Computed values

## hafnium(IV) oxide (space group Pca21), Ta_Hf center, charge -1, spin 1, about C1 symmetry, nucleus: Ta with 7 O at 2.12 to 2.31 Å, part of the defect and with the most spin
DD-PBE0 on HSE06 geometries results
remark: the electron may be partly the host's own
net spin within the atom's Voronoi cell: 1.314 electrons